Calculated properties

- Co1 Fe2 Ni8 (C2/m, No. 12): phonons alone in PBEsol, with the spins held in order, at 300 K mean free path of conduction electrons at room temperature limited by lattice vibrations alone 70.2 nm, phonon-limited electrical resistivity at room temperature 2.23 μΩ·cm
- Ni8 Pt1 (I4/mmm, No. 139): phonons alone in PBEsol, with the spins held in order, at 300 K mean free path of conduction electrons at room temperature limited by lattice vibrations alone 53.5 nm, phonon-limited electrical resistivity at room temperature 2.58 μΩ·cm
- Co2 Mg1 (P6₃/mmc, No. 194): phonons alone in PBEsol, with the spins held in order, at 300 K mean free path of conduction electrons at room temperature limited by lattice vibrations alone 20.8 nm, phonon-limited electrical resistivity at room temperature 11.45 μΩ·cm